Crystal & Space group & System & Theory & Remark & Result \\
\hline
the gas-phase dissociative electron attachment e⁻ + Rh(O)H2 → Rh(O)H + H⁻ & - & - & PBE0-D3(BJ)//ωB97X-D3(BJ) & not checked against measurements & 0 K thermochemical threshold energy 1.81 eV \\
unsupported 6-cation-layer HfO$_{2}$ (001) slab cleaved from the monoclinic P21/c phase & - & 2×1 cell, bare, doped with 1 Ti for Hf per 53 Å² cell, dopants in the middle layers & one-shot HSE06 on r2SCAN+rVV10 orbitals and geometries & not checked against measurements & energy to dissolve rutile TiO$_{2}$ in the host and precipitate monoclinic HfO$_{2}$ 0.328 eV per Ti \\
titanium disilicide (TiSi$_{2}$) & No. 70 & Rh substitutional on Ti & PBEsol on r2SCAN geometries & not checked against measurements & Rh impurity formation energy, referenced to bulk Rh and bulk Ti 0.58 eV \\
the reaction Ir(chd)* + O* → Ir(cyclo[CH2CHCHCHCHCH])* + OH* on Ir(211) & - & chd: 1,3-cyclohexadiene & harmonic transition-state theory on rev-vdW-DF2 & this method missed its lab check on barriers & log10 of the forward reaction rate per site in s⁻¹ at unit coverages and 200 °C -0.9; log10 of the forward reaction rate per site in s⁻¹ at unit coverages and 300 °C 1.7; log10 of the forward reaction rate per site in s⁻¹ at unit coverages and 400 °C 3.5; log10 k$_{b}$ (s⁻¹ per site, unit coverages) at 300 °C -0.9 \\
an isolated pair of neutral Na and In atoms & - & lowest electronic state found, head-on collision, by centre-of-mass energy & scalar-relativistic CCSD(T) & not checked against measurements & distance of closest approach r$_{0}$ at E = 1000 eV 0.508 angstrom; distance of closest approach r$_{0}$ at E = 3000 eV 0.3383 angstrom \\
gas-phase reaction Ir(thd)(chd) + H2 → IrH(chd) + Hthd & - & chd: 1,3-cyclohexadiene, thd: 2,2,6,6-tetramethyl-3,5-heptanedionato & ωB97M-V//PBE0-D3(BJ) & not checked against measurements; the saddle lies below the separated products; oxidative addition wasn't searched & enthalpy of activation at 298 K (one step, relative to separated reactants) 107.8 kJ mol⁻¹; Gibbs free energy of activation at 298 K and 1 bar (one step, relative to separated reactants) 138 kJ mol⁻¹; Gibbs free energy of activation at 500 K and 1 bar (one step, relative to separated reactants) 160 kJ mol⁻¹; Gibbs free energy of activation at 700 K and 1 bar (one step, relative to separated reactants) 184 kJ mol⁻¹ \\
gaseous Ti(C5Me5)(OMe)⁺ & - & cation of: methoxo(pentamethylcyclopentadienyl)titanium & ωB97M-V//ωB97X-D3(BJ) & - & 2S+1 (ground state) 2 \\
zinc-blende aluminium arsenide & - & P substitutional on Al, uncharged defects, concentration 1×10^20 cm^-3 & r2SCAN + T-matrix and Boltzmann transport & this method missed its lab check & mean defect scattering rate of 0.5 THz phonons 0.24 ns⁻¹; mean defect scattering rate of 1 THz phonons 5.4 ns⁻¹; mean defect scattering rate of 1.5 THz phonons 66 ns⁻¹; mean defect scattering rate of 2 THz phonons 240 ns⁻¹; mean defect scattering rate of 3 THz phonons 70 ns⁻¹; mean defect scattering rate of 4 THz phonons 53 ns⁻¹ \\
surface reaction CH$_{3}$C(C)CH$_{2}$_ads → CH$_{2}$CC_ads + CH$_{3}$_ads on RuAl(100), Al termination & - & - & RPBE//rev-vdW-DF2 & not checked against measurements & reaction energy for separately adsorbed reactants and products 0.25 eV \\
amorphous In-Ga-Zn-O (In:Ga:Zn = 1:1:4) & - & In atom (neighbours O at 2.11, 2.18, 2.21, 2.21, 2.22 and 2.53 Å; nearest metal Zn at 2.91 Å; 3.64 Å from the defect) at an O vacancy holding one H (charge 0; as H on metal; the missing O was bonded to 2 In and 2 Zn; nearest metals In at 1.9 Å, In at 2.2 Å, Zn at 2.3 Å, Zn at 2.5 Å and In at 3.5 Å) & HSE06 on r2SCAN geometries & a learned potential made the glass; it may ionize in a larger cell; this form is never the stable one in HSE06 & spin-up minus spin-down s-electron count in the atomic PAW sphere 0.001 electrons; p component of the local spin magnetization in the PAW sphere 0.001 electrons; d-orbital spin population in the atom's PAW sphere 0.000 electrons \\
interstitial C near the interface of SiO2 on the polar faces of 4H-SiC & - & 2.4 Å into the 4H-SiC from interface 2, the C face, (000-1), of 4H-SiC against SiO2, bonded to 2 C at charge +2, bonded to 2 C + 2 Si at charge -2 & hybrid DFT (HSE06) & one site in one model & net spin magnetic moment in charge state +2 0.00 μ_B; nearest-neighbor distance of the C atom, to C, charge state +2 1.292 angstrom; IAO charge of the C atom, charge state +2 0.17 e \\
amorphous TiO2 with 4.1 OH per nm² & - & reaction Ru(chd)(CO)3 → Ru(chd)(CO)2* + CO (Ru(chd)(CO)3 = tricarbonyl(1,3-cyclohexadiene)ruthenium), 1.46 nm² cell, gas at 10 Pa & transition-state theory on HSE06-D3(BJ)//r2SCAN+rVV10 & r2SCAN+rVV10 missed its lab check on sticking probabilities; a lower path may exist; one patch of a glass that a learned potential made & log10(net TOF / s⁻¹) at 150 °C, without competing reactions -10.5; log10(net TOF / s⁻¹) at 250 °C, without competing reactions -8.7; log10(net TOF / s⁻¹) at 350 °C, without competing reactions -7.4; log10(net TOF / s⁻¹) at 450 °C, without competing reactions -6.5 \\
one Pt atom on free-standing monolayer GaS with one S vacancy in the upper face & - & - & rev-vdW-DF2 on r2SCAN+rVV10 geometries & the same calculation in r2SCAN+rVV10 missed its lab check; the path crosses beside the opening & energy of the transition state for crossing the sheet, with the free atom as zero -2.95 eV; E$_{TS}$ for penetration vs. adatom on the pristine sheet 0.59 eV \\
gas-phase dissociation SiF2(OtBu) → SiF2 + OtBu & - & - & PBE0-D3(BJ)//ωB97X-D3(BJ) & not checked against measurements & bond dissociation energy D_0 2.96 eV \\
amorphous InGaZnO4 with 6.9 OH per nm² & - & surface In atom (bonded to 5 O, and to Cl of the adsorbate; 1.2 Å below the adsorbate-free surface's top heavy atom) beside intact adsorbed TaCl5, coverage 0.86 per nm² & HSE06 ΔSCF on r2SCAN+rVV10 geometries & its lab check passed, but had no case like this; one small patch, and a learned potential made the glass; the surface is metastable, as it has a lower form; its calibration, in a metal, may not carry over; at best metastable, as a reacted form is lower; a bond of the surface opens & In 3d5/2 core ionization energy (relative to the vacuum level of the surface with no adsorbate, calibrated using one experimental peak) 449.53 eV \\
hydroxylated α-cristobalite SiO$_{2}$(101) (single silanols, 4.9 OH/nm²) & - & adsorbed product of the step O-Zr(NEtMe)3* + H2O → O-Zr(NEtMe)2(OH)* + HNEtMe (earlier: Zr(NEtMe)4 binds at O-H and loses NEtMe as HNEtMe), θ = 0.61 nm⁻² & r2SCAN on r2SCAN+rVV10 geometries & the product may have lower forms & change in the vacuum energy level from the adsorbate-free to the adsorbate-covered surface -0.34 eV \\
HfO$_{2}$($\bar{1}$11) (monoclinic, hydroxylated, 2.3 terminal OH nm⁻² + 2.3 bridging OH nm⁻²) & - & C atom (bonded to O and Co) of intact adsorbed CoCp(CO)2, θ = 0.76 nm⁻² & r2SCAN on r2SCAN+rVV10 geometries & a bond of the surface opens; less sure, as electrons probably drifted into a level that the hole pulls down & final-state Bader charge of C, including the core-hole charge 0.25 e; increase in the adsorbate's Bader electron population with the core hole (an overestimate of the charge transfer) 0.25 \\
the reaction HCHO* → HCO* + H* on Si-terminated MnP-type RhSi(011) (axes b < a < c) & - & - & RPBE//rev-vdW-DF2 & - & reaction barrier measured from the adsorbed reactant 0.96 eV; transition-state energy referenced to the vapour-phase reactant 0.00 eV \\
second transition state in the aqueous cleavage of the Si-C bond of Si(CH2SiH3)(OH)2-CH2SiH3 (a cluster model of SiC or SiCO) by HF & - & 3 further explicit waters, etchant at 1 mol/L, dissociative path; at this point: 2 H transfers & ωB97M-V/SMD//B3LYP-D4 & - & central Si atomic charge (IAO) 1.76 e; IAO partial charge of the leaving carbon atom -0.89 e \\
BuOH adsorbed on bare W(110) & - & coverage 0.88 per nm², intact & vdW-DF2 & - & d$_{min}$(O_ads-W_surf) 2.32 angstrom \\
Br-adsorbed Pt(111) (θ = 5.0 Br/nm², initially adsorbate-free surface) & - & 0.80 nm² supercell & RPBE//r2SCAN+rVV10 & r2SCAN+rVV10 missed its lab check on level shifts; r2SCAN+rVV10's magnetism here may be an artefact & work function 4.95 eV; modification-induced work function change, ΔΦ -0.55 eV \\
bare (0001) surface of α-Al$_{2}$O$_{3}$ & - & ordered monolayer of the thiol C10H5F17S (R-SH → RS* + H*, R = 1H,1H,2H,2H-perfluorodecyl, H* on a surface anion), 2-molecule cell, 3.41 molecules/nm² & r2SCAN+rVV10 on rev-vdW-DF2 geometries & this kind of calculation missed its lab check; such changes were mostly too negative & work function shift relative to the uncoated surface, from the vacuum potential step in the absence of band bending 1.00 eV \\
Si$_{27}$C$_{18}$O$_{45}$H$_{54}$ supercell representing low-k OSG (SiCOH) with 2 terminal methyls per 3 Si & - & one Ne atom, at the bottleneck of one cell, in a ring of 13 Si and 13 O atoms, centered 1.42 Å from the nearest atom of the unperturbed glass, shortest contact Ne–H 2.31 Å & r2SCAN+rVV10 & not checked against measurements; the glass is a bond-switching model & energy barrier for permeation from the gas phase to the highest saddle point on the most favourable path through the glass 0.10 eV; diffusion barrier (highest point on the lowest-barrier path through the glass, relative to the lowest-energy site) 0.26 eV; zero-point energy correction to the permeation barrier 0.02 eV \\
electron-attachment-induced cleavage of vapor-phase MoSCl$_{3}$ into neutral MoCl$_{3}$ and the atomic sulfur anion & - & - & PBE0-D3(BJ)//ωB97X-D3(BJ) & not checked against measurements & 0 K thermochemical threshold energy 1.89 eV \\
W/o-Hf$_{0.5}$Zr$_{0.5}$O$_{2}$/W stack in short circuit ((001)-oriented Pca2_1 film, (110)-oriented metal) & - & 8 cation planes thick, ordered alloy, bcc W strained to fit the film, abrupt single-domain model, polarization counted from cubic fluorite, with 1/2 O removed for each outermost cation at its top interface, polarized toward the top interface & LDA on r2SCAN+rVV10 geometries & not checked against measurements & Δ(E$_{CBM}$ − E$_{F}$) at the top interface relative to the stoichiometric termination -0.75 eV \\
rock-salt magnesium monoxide & - & interstitial B diffusion, path: the lowest for long-range travel, charge +3 & DFT (r2SCAN) & not checked against measurements & migration barrier 2.62 eV; ΔV$_{m}$ (> 0 if the migration barrier rises under compression) 5.9 Å³; strain derivative of the migration barrier for biaxial strain in the (001) plane (tensile positive), minimum over orientations -297 meV/%; biaxial strain sensitivity of the activation energy for migration, (001) plane, tension positive, signed maximum over orientations 21 meV/%; min. dE_m/dε over orientations (uniaxial stress ∥ [110], tensile ε > 0) -224 meV/%; maximum strain derivative of the migration barrier over orientations, uniaxial stress along [110] (tensile strain positive) 13 meV/% \\
amorphous In-Ga-Zn oxide (In:Ga:Zn = 5:1:6) & - & O atom (bonded to 1 In and 3 Zn; 3.11 Å from the defect) at an O vacancy (charge +2; the missing O was bonded to 4 In; nearest metals In at 1.7 Å, In at 2.1 Å, In at 2.3 Å, In at 2.5 Å and Zn at 3.2 Å) & DFT (r2SCAN) & such values missed their lab check; a learned potential made the glass; includes a lasting rearrangement of the glass & oxygen-17 quadrupolar coupling C_Q 3.69 MHz; η (EFG) 0.76 \\
pristine (110) facet of Mo & - & ordered monolayer of the thiol C18H38S (R-SH → RS* + ½ H2, R = octadecyl), 1-molecule cell, 4.77 molecules/nm² & rev-vdW-DF2 & - & tail gauche bond count 0 per cell; avg. no. of bonds to substrate 3 per molecule; average S–Mo bond length (molecule–surface) 2.48 angstrom \\
unsupported (110) nanosheet comprising 12 cationic layers of orthorhombic Pca21-Hf$_{0.5}$Zr$_{0.5}$O$_{2}$ & - & polarization along the c axis, alternating Hf/Zr layers, bare surfaces & r2SCAN+rVV10 & the same calculation in HSE06 missed its lab check; the k-mesh can miss a band edge & IE from the bulk valence band edge (two-face mean) 6.16 eV \\
dissociation of adsorbed CHOH into adsorbed HCO and an adsorbed H atom on Si-terminated IrSi(011) (axes b < a < c) & - & - & harmonic transition-state theory on r2SCAN+rVV10//rev-vdW-DF2 & the same calculation in rev-vdW-DF2 missed its lab check on barriers & log10(k$_{f}$/s⁻¹) at 200 °C 9.1; log10(k$_{f}$/s⁻¹) at 300 °C 9.7; log10(k$_{f}$/s⁻¹) at 400 °C 10.1; log10 k$_{b}$ (s⁻¹ per site, unit coverages) at 300 °C 0.8 \\
the reaction AlH2(N(CH3)3)* → AlH(N(CH3)3)* + H* on Al-terminated γ-TiAl(110) & - & - & RPBE//rev-vdW-DF2 & this method puts whole depositions too far uphill & reaction energy for separately adsorbed reactants and products -0.17 eV \\
process SiI(g) + e⁻ → Si⁺(g) + I(g) + 2e⁻ & - & - & r2SCAN-D4//ωB97X-D3(BJ) & not checked against measurements & 0 K thermochemical threshold energy 11.43 eV \\